Simulation summary

[PBEsol + Landauer transport] asymmetric 48.6° grain boundary (2 -5 0)/(-14 -1 8) (Σ87) in fcc Ir (remark: the same calculation in r2SCAN missed its lab check): area-specific resistance = 0.613 fΩ m², average reflection probability R = 55.8 %, Landauer conductance divided by cross-sectional area = 0.9097 ×10¹⁵ S/m²
[LAK + Landauer transport] the asymmetric 38.8° grain boundary (-8 -11 10)/(16 -5 -2) (Σ95) in fcc Cu (remark: the same calculation in r2SCAN missed its lab check): area-specific resistance = 0.210 fΩ m², 1 − T̄ for electrons incident from the (-8 -11 10) grain (T̄ = mean transmission probability) = 18.3 %, 1 − T̄ for electrons incident from the (16 -5 -2) grain (T̄ = mean transmission probability) = 20.1 %, Landauer conductance divided by cross-sectional area = 0.9117 ×10¹⁵ S/m²